Calculated properties

| Compound | Symmetry | Case | Method | Remark | Energy of substitution [eV] |
|---|---|---|---|---|---|
| ZrNa2Ge2O7 | P-1, #2 | point defect S_O (site 4 of 7), substituted fraction x = 1/14 | r²SCAN+rVV10 | doubtful: it includes the strain energy of another functional's geometry | 2.60 |
| KNbO3 | Pm | La substituting for Nb, 1 in 6 | PBEsol | - | 4.06 |
| SnGe11 | P1, #1 | point defect Al_Ge (site 9 of 11), substituted fraction x = 1/33 | PBEsol | - | 0.19 |
| Ba3Mg2Zn | P4/mmm | Cd substituting for Zn, 1 in 4 | optB88-vdW | doubtful: it includes the strain energy of another functional's geometry | -0.26 |